Calculated properties

With HSEsol, we obtain for A15 Nb₃Pt a density of states within about 0.4 eV of the Fermi energy of 0.857 states/eV per atom.
With DFT (PBEsol), we obtain for rhombohedral ordered Ga₀.₄Al₀.₆ (R3̄m, no. 166) a density of states within about 0.2 eV of the Fermi energy of 0.388 states/eV per atom.
With DFT (r2SCAN), we obtain for an As substitutional on O (AsO) (2-fold site) in trigonal Rb₃NaW₂O₈ (P3̄m1, no. 164) (1 of 16 replaced) a lattice constant a of 6.174 Å, a unit-cell parameter c of 8.330 Å, an average distance from the dopant atom to the nearest neighboring atom of 2.409 Å and a per-atom volume change ΔV/V0 of 6.287 %.
Calculations on tetragonal ordered Hf₀.₅Ti₀.₅N (I4₁/amd, no. 141) with DFT (LDA) (remark: without LO-TO splitting) yield a highest Γ-point phonon frequency of 584 cm⁻¹.
With DFT (PBEsol), we obtain for orthorhombic CdZn₂O₃ (Cmc2₁, no. 36) a lattice constant a of 3.336 Å, a lattice parameter b of 17.89 Å, a unit-cell parameter c of 5.267 Å, a ρ_calc of 6.154 g/cm3, an average distance from each atom to its closest neighbor of 2.005 Å and a mean interatomic distance between zinc and its 4 nearest neighbouring atoms of 1.982 Å.
Calculations on a Ru substitutional on Cd (RuCd) in rock-salt CdS (Fm3̄m, no. 225) (1 of 27 replaced) with hybrid DFT (HSE06) (remark: doubtful) yield a net spin magnetization integrated over the cell of 0.000 Bohr magnetons and a largest single-site spin moment (m_max) of 0.000 Bohr magnetons.
Calculations on a Cu substitutional on Ni (CuNi) in cubic Y₂NiZn (Fm3̄m, no. 225) (25% Cu-doped) with HSEsol yield a density of states within about 0.4 eV of the Fermi energy of 0.532 states/eV per atom.
Calculations on a (110) slab of Rh₅CoAl₄ (~8 Å thick, outermost Al replaced by Cu) with hybrid DFT (HSE06) yield a calculated VBM–CBM gap of 0.00 eV.
Calculations on a neutral Sb-on-Al antisite defect (SbAl) (next to 4 As) in tetragonal GaAlAsSb (P4̄m2, no. 115) (32-atom cell, chemical potentials of the pure elements) with DFT (LDA) (remark: doubtful: it includes the strain energy of another functional's geometry) yield a defect formation enthalpy ΔHf of 2.10 eV.
Calculations on tetragonal TaFePt₁₄ (P4/mmm, no. 123) with BEEF-vdW yield a density of states within about 0.4 eV of the Fermi energy of 1.052 states/eV per atom, a near-EF spin polarization of -4.67 % and a largest single-site spin moment (m_max) of 3.243 Bohr magnetons.
Calculations on orthorhombic Ti₅As₂S (Pbam, no. 55) with LAK yield a density of states within about 0.4 eV of the Fermi energy of 0.647 states/eV per atom.
Calculations on the (001) surface of Ga2AsSb (P21) (10.9 Å film) with WC yield a density of states within about 0.2 eV of the Fermi energy of 0.364 states/eV per atom.
With hybrid DFT (HSE06), we obtain for a neutral F vacancy defect (VF) (site 1 of 3) in orthorhombic ordered Rb₀.₈K₀.₂F (Immm, no. 71) (supercell of 30 atoms) an average outward relaxation of the first-neighbor shell around the defect of 0.117 Å and a largest displacement of a host atom of 0.169 Å.
With DFT (r2SCAN), we obtain for orthorhombic Ni₃CN (Cmcm, no. 63) a density of states within about 0.4 eV of the Fermi energy of 0.535 states/eV per atom.
Calculations on a Sb substitutional on Se (SbSe) in monoclinic Nb₃WSeTe₇ (Cm, no. 8) (1 of 4 replaced) with r²SCAN+rVV10 (remark: doubtful: the cells may differ in a second way, such as a distortion that only some of them made, so their differences needn't come from the stated change) yield a density of states within about 0.4 eV of the Fermi energy of 0.595 states/eV per atom.
With DFT (PBEsol), we obtain for a neutral Ge vacancy defect (VGe) (site 2 of 2) in trigonal Y₂Ge (P31m, no. 157) (27-atom cell, Y-rich growth conditions) a defect formation enthalpy ΔHf of 1.06 eV.